Computed values

crystal & system & theory & remark & height of the monolayer's topmost atom above that of the uncoated surface, excluding hydrogen atoms [angstrom] \\
\hline
adsorbate-free monoclinic HfO2(001) surface & ordered monolayer of the phosphonic acid C11H25O4P (R-PO(OH)2 → RPO3H* + H*, R = 11-hydroxyundecyl, H* on a surface anion), 3.79 molecules per nm², 1 per cell & rev-vdW-DF2 & this kind of calculation missed its lab check; includes a rearrangement of the surface & 11.7 \\
bare Ru(0001) & ordered monolayer of the carboxylic acid C13H10O2 (R-COOH → RCOO* + ½ H2, R = biphenyl-4-yl), 3.17 molecules per nm², 1 per cell & rev-vdW-DF2 & this kind of calculation missed its lab check & 9.4 \\
uncoated Cu2O(111) substrate & ordered monolayer of the phosphonic acid C4H11O3P (R-PO(OH)2 → RPO3H* + H*, R = butyl, H* on a surface anion), 3.23 molecules per nm², 1 per cell & rev-vdW-DF2 & this kind of calculation missed its lab check; a non-stoichiometric surface may be more stable; includes a rearrangement of the surface & 5.8 \\
unmodified copper (111) & ordered monolayer of the phosphonic acid C18H39O3P (R-PO(OH)2 → RPO3H* + ½ H2, R = octadecyl), 4.55 molecules per nm², 1 per cell & rev-vdW-DF2 & this kind of calculation missed its lab check & 20.9 \\